Computed values

ωB97X-D3(BJ) gives the gas-phase protonolysis TS for SiBr<sub>4</sub> + H<sub>2</sub>O<sub>2</sub> → SiBr<sub>3</sub>OOH + HBr (on the singlet surface) a length of the Si-Br bond being cleaved of 2.77 angstrom, a Mayer bond order of the breaking Si–Br bond of 0.50, a length of the H-O bond being cleaved of 1.12 angstrom, a Mayer bond order of the breaking H–O bond of 0.55, a r(Si–O) for the bond being formed of 1.80 angstrom and a Mayer bond order between the bond-forming Si and O atoms of 0.90.

ωB97X-D3(BJ) predicts that the post-reactive complex for TaBr<sub>5</sub> + Si<sub>2</sub>Cl<sub>6</sub> → Ta(SiCl<sub>3</sub>)Br<sub>4</sub> + SiBrCl<sub>3</sub> (silylation, gas phase) (spin-zero state) has a separation of the silicon and bromine atoms between which the reaction forms a bond of 2.18 angstrom and a MBO(Si–Br) for the bond formed during the reaction of 1.22.

ωB97X-D3(BJ) gives the protonolysis reaction SiBr<sub>3</sub>F(g) + HF(g) → SiBr<sub>2</sub>F<sub>2</sub>(g) + HBr(g) a r(Si–Br) of the reacting bond in the first reactant of 2.17 angstrom, a Mayer bond index for the Si-Br bond that reacts in the first reactant of 1.26, a q<sub>Hirshfeld</sub>(Si) in the first reactant of 0.35 e, a second reactant's reacting H–F bond length of 0.93 angstrom and a H–F Mayer bond order in the second reactant (reacting bond) of 0.97.

ωB97X-D3(BJ) predicts that the protonolysis reaction SiH<sub>3</sub>Br(g) + H<sub>2</sub>(g) → SiH<sub>4</sub>(g) + HBr(g) has a r(Si–Br) of the reacting bond in the first reactant of 2.21 angstrom, a Mayer bond index for the Si-Br bond that reacts in the first reactant of 1.13, a q<sub>Hirshfeld</sub>(Si) in the first reactant of 0.31 e, a bond length r(H–H) for the reacting bond of reactant 2 of 0.76 angstrom and a H-H Mayer bond order (reacting bond, second reactant) of 1.00.